Computed values

An O atom (bonded to 2 In and 2 Zn; 3.50 Å from the defect) at interstitial H (charge +1; as a hydroxyl; nearest metals Zn at 2.4 Å, Zn at 2.5 Å, In at 2.7 Å, Ga at 3.5 Å and In at 3.6 Å) in low-density non-crystalline InGaZnO$_{4}$ (mass density 5.24 g/cm³) was studied in LAK on r²SCAN geometries (remark: such values missed their lab check; a learned potential made the glass), where its quadrupole coupling C_Q of ¹⁷O equals 1.58 MHz.